Calculated properties

formula, symmetry, case, method, remark, net p spin on the atom (in its PAW sphere) [electrons]
o-hafnia, "Pca2_1, no. 29", "Al incorporated on the Hf sublattice, charge +1, spin 1, about C1 symmetry, nucleus: O with 1 Al at 1.95 Å and 2 Hf at 2.05 to 2.20 Å, 2.42 Å from the atom with the most spin", HSE06 hybrid DFT, "a lower, rearranged state exists; the electron may be partly the host's own", 0.137
sapphire (aluminum oxide), -, "C incorporated on the O sublattice neighboring a missing O atom, charge +1, spin 1/2, about C1 symmetry, nucleus: O with 4 Al at 1.81 to 2.06 Å, 2.55 Å from the atom with the most spin", HSE06 hybrid DFT, -, 0.017
α-quartz SiO2, P3221, "C on Si's site next to interstitial Cu, charge +2, spin 1/2, about C1 symmetry, nucleus: O with 2 Si at 1.63 to 1.65 Å, 2.41 Å from the atom with the most spin", HSE06 hybrid DFT, -, 0.022